DFT results

Calculations on V2Nb4C3N3 [P3m1, No. 156] (+1% (11-20) biaxial strain) with r2SCAN+rVV10+SOC yield a density of states within about 0.4 eV of the Fermi level of 0.500 states/eV per atom.